Computed values

When ScGa2AlO6 (space group R3) (-1.5% biaxial strain parallel to (0001)) is calculated with MS2, the conduction-band effective mass is 0.37 mₑ.
We ran DFT-PBEsol on Sn6Pb2SSe5Te2 (space group Pm) and found that its conduction-band effective mass is 0.17 mₑ.
We ran GLLB-SC on KNCO (space group R3m) and found that its conduction-band effective mass is 0.70 mₑ.
When Na3As-type sodium antimonide (-0.75% biaxial strain parallel to (0001)) is calculated with DFT (r2SCAN), the conduction-band effective mass is 0.12 mₑ.
We ran DFT-PBE on Si5Ge3 (space group P-43m) (-2.4% biaxial strain parallel to (111)) (remark: doubtful: the gap is so narrow that the bands may be inverted) and found that its conduction-band effective mass is 0.32 mₑ.
We ran DFT (LDA) on PbSnSSe (space group Amm2) and found that its conduction-band effective mass is 0.21 mₑ.
When vacancy-ordered double perovskite potassium hexabromoselenate is calculated with DFT-PBE, the conduction-band effective mass is 0.39 mₑ.
When a two-dimensional structure of AgBiCl4 is calculated with DFT-PBEsol, the conduction-band effective mass is 0.53 mₑ.